HSE06 predicts that rhombohedral LiBa3US6 (space group R-3c) has a calculated minimum direct energy gap of 2.70 eV.
r2SCAN gives D0a TaNi3 a Ta 5d electron count per atom (filled states) of 4.1, a normalized first moment of the occupied Ta 5d projected density of states about EF of -3.33 eV, a Ni 3d electron count per atom (filled states) of 8.8 and a normalized first moment of the occupied Ni 3d projected density of states about EF of -2.27 eV.